First-principles data

indium trifluoride (Pm3̄m), -3.6% biaxial strain in the (001) plane, other dimensions held; MACE-MPA-0 (machine-learned potential); E_strain: 36.88 meV atom⁻¹; average of the two in-plane principal stresses (tension taken as positive): -9.891 GPa
FeNiTe₂ (P3̄m1), -2.4% biaxial strain in the (11-20) plane; SevenNet-0 (machine-learned potential); E_strain: 7.977 meV atom⁻¹; average of the two in-plane principal stresses (tension taken as positive): -2.934 GPa